First-principles data

With GGA-PBEsol, we obtain for FeTaTi2 (space group No. 139) a density of 9.313 g/cm³, a mean distance to the nearest neighbour of 2.632 Å, a lattice constant a of 4.232 Å, a lattice constant c of 13.24 Å and a mean distance from the Fe site to its 8 nearest neighbours of 2.582 Å.
Calculations on KBa2O6I (space group R-3) (+1.6% uniaxial strain along [11-20]) with HSE06 yield a density of 5.424 g/cm³ and a mean distance to the nearest neighbour of 2.109 Å.
With GGA-PBEsol, we obtain for TeS (space group No. 186) a density of 3.449 g/cm³, a mean distance to the nearest neighbour of 2.614 Å, a lattice constant a of 4.399 Å, a lattice constant c of 9.172 Å and a shortest distance from Te to another atom of 2.614 Å.
Calculations on ordered GaSe0.5S0.5 (space group No. 160) with r²SCAN+D3(BJ) yield a density of 4.536 g/cm³, a mean distance to the nearest neighbour of 2.392 Å, a lattice constant a of 3.667 Å, a lattice constant c of 23.62 Å and a mean distance from the Ga site to its 4 nearest neighbours of 2.402 Å.
With GGA-PBEsol, we obtain for ScLaO (space group No. 129) a density of 4.511 g/cm³, a mean distance to the nearest neighbour of 2.592 Å, a lattice constant a of 4.101 Å, a lattice constant c of 8.748 Å and a mean distance from the Sc site to its 4 nearest neighbours of 3.055 Å.
Calculations on YScZnIn (space group P-43m) with r²SCAN yield a density of 5.787 g/cm³, a mean distance to the nearest neighbour of 3.006 Å and a lattice constant a of 7.117 Å.
With r²SCAN, we obtain for MoLiPO (space group No. 51) a density of 4.354 g/cm³, a mean distance to the nearest neighbour of 2.058 Å, a lattice constant a of 5.850 Å, a lattice constant b of 3.109 Å, a lattice constant c of 6.284 Å and a mean distance from the Mo site to its 2 nearest neighbours of 2.011 Å.
With GGA-PBEsol, we obtain for LaNaTl2F6 (space group No. 87) a density of 6.272 g/cm³, a mean distance to the nearest neighbour of 2.400 Å, a lattice constant a of 6.280 Å, a lattice constant c of 9.193 Å and a mean distance from the Tl site to its 8 nearest neighbours of 2.970 Å.
Calculations on As4TeO7 (space group No. 2) with r²SCAN+D3(BJ) yield a density of 4.217 g/cm³, a mean distance to the nearest neighbour of 1.788 Å, a lattice constant a of 6.834 Å, a lattice constant b of 7.425 Å, a lattice constant c of 8.817 Å and a mean distance from the Te site to its first shell of neighbours of 2.398 Å.
Calculations on Sn2MoS2Se4 (space group No. 12) with r²SCAN+rVV10 yield a density of 5.475 g/cm³, a mean distance to the nearest neighbour of 2.585 Å, a lattice constant a of 13.67 Å, a lattice constant b of 3.643 Å, a lattice constant c of 8.950 Å and a β of the conventional cell of 103.8 °.
Calculations on Cu3Cr2Ge (space group No. 194) with r²SCAN (remark: not the ground state) yield a density of 7.424 g/cm³, a mean distance to the nearest neighbour of 2.545 Å, a lattice constant a of 4.888 Å, a lattice constant c of 7.939 Å and a mean distance from the Cr site to its 16 nearest neighbours of 2.890 Å.
With GGA-PBEsol, we obtain for FeCoSn (space group P3m1) a density of 9.581 g/cm³, a mean distance to the nearest neighbour of 2.543 Å, a lattice constant a of 4.216 Å, a lattice constant c of 5.258 Å and a mean distance from the Sn site to its 14 nearest neighbours of 2.786 Å.
Calculations on Pt8Pd2CoMn (space group No. 107) with r²SCAN yield a density of 17.57 g/cm³, a mean distance to the nearest neighbour of 2.715 Å, a lattice constant a of 3.898 Å, a lattice constant c of 23.47 Å and a mean distance from the Pt site to its 12 nearest neighbours of 2.777 Å.
Calculations on Ti2LaNaO6 (space group No. 123) with r²SCAN yield a density of 5.018 g/cm³, a mean distance to the nearest neighbour of 2.084 Å, a lattice constant a of 3.867 Å, a lattice constant c of 7.827 Å and a mean distance from the Ti site to its 6 nearest neighbours of 1.948 Å.
In the lab, Hg2GeSe4 (low-temperature tetragonal, I-4) shows a density of 7.231 g/cm³ (calculated from lattice parameters, X-ray). With HSE06, we obtain for Hg2GeSe4 (space group I-42m) a density of 6.458 g/cm³, a mean distance to the nearest neighbour of 2.456 Å, a lattice constant a of 6.131 Å, a lattice constant c of 10.80 Å and a mean distance from the Se site to its 3 nearest neighbours of 2.574 Å.
With GGA-PBEsol, we obtain for Ti6N6TeS2 (space group P-31m) a density of 4.959 g/cm³, a mean distance to the nearest neighbour of 2.122 Å, a lattice constant a of 5.864 Å, a lattice constant c of 6.330 Å and a mean distance from the Ti site to its 4 nearest neighbours of 1.995 Å.